Calculated properties

[r²SCAN+rVV10] C₁₃H₁₅NO₄S [P2₁, No. 4]: distance between the nearest hydrogen and nitrogen atoms = 1.02 Å, distance between the nearest carbon and hydrogen atoms = 1.08 Å, distance between the nearest carbon and oxygen atoms = 1.21 Å, distance between the nearest carbon and nitrogen atoms = 1.33 Å, shortest C–C distance = 1.39 Å, distance between the nearest carbon and sulfur atoms = 1.66 Å
[r²SCAN] Cs₂KRhF₆ (cesium potassium rhodium fluoride) [Fm3̄m, No. 225]: cesium 5p occupation number per atom = 5.9, band center ε_5p − E_VBM of occupied Cs states = -7.16 eV, potassium 3p occupation number per atom = 6.0, band center ε_3p − E_VBM of occupied K states = -12.17 eV, rhodium 4d occupation number per atom = 7.1, band center ε_4d − E_VBM of occupied Rh states = -1.73 eV
[r²SCAN+rVV10] C₁₅H₁₃N₃O₅SZn [P1̄, No. 2]: distance between the nearest hydrogen and oxygen atoms = 0.97 Å, distance between the nearest hydrogen and carbon atoms = 1.08 Å, distance between the nearest nitrogen and carbon atoms = 1.33 Å, distance between the nearest oxygen and sulfur atoms = 1.45 Å, distance between the nearest zinc and oxygen atoms = 1.96 Å
[r²SCAN] Hf₆ON₂ [P3̄1m, No. 162]: ρ × λ (worst axis) = 20.1 ×10⁻¹⁶ Ω m²
[r²SCAN] Ca₂PdPt₄Si₃ (calcium palladium platinum silicide) [P4̄m2, No. 115]: hyperbolic spectral bandwidth Δ(ħω) = 0.00 eV, average interband ε₂ between 800 and 2500 nm = 34
[r²SCAN] Zr3Ru4P4 [Immm]: average interband ε₂ between 800 and 2500 nm = 29
[r²SCAN+U] Rb₂PaNp₃O₁₂ (rubidium protactinium neptunium oxide) [P1̄, No. 2]: net magnetic moment μ = 0.11 μB per atom
[r²SCAN+rVV10 shifted to the HSE06 gap] C₁₁H₁₃BrN₂O₂S₂ [P1̄, No. 2]: static refractive index n(0) = 1.95, ion-clamped dielectric constant = 3.80, real refractive index (589 nm) = 2.12, static electronic birefringence = 0.692, 589 nm birefringence = 1.016, direct absorption onset at α = 1 μm⁻¹ = 2.97 eV
[HSE] Rb2CuAlP2 [Ibam]: calculated energy band gap = 1.60 eV
[r²SCAN] La₅Zn₃ intermetallic [I4/mcm, No. 140]: density of electronic states at ε_F = 0.86 per eV per atom
[r²SCAN] Ta3Nb3Pd2 [C2/m]: volume per atom = 17.2 Å³ per atom
[r²SCAN] MnNi₄Ga₃ intermetallic [R3̄m, No. 166]: slope of ln(magnetic moment) vs. ln(volume) = 0.49, K = 169 GPa